## bare W(110), surface W atom (bonded to H and 10 W, and to Si of the adsorbate; 0.1 Å above the adsorbate-free surface's top heavy atom; one of 3 alike) beside reacted SiH4 (split into SiH3 (on W) and H (on W)), coverage 0.88 per nm²
PBEsol ΔSCF on r²SCAN+rVV10 geometries results
remark: its lab check passed, but had no case like this; other products may be lower
core-level W 4f7/2 binding energy (from the Fermi level, calibrated to one measured line): 31.12 eV
core-level W 4f7/2 binding-energy shift (relative to the substrate's own line): -0.27 eV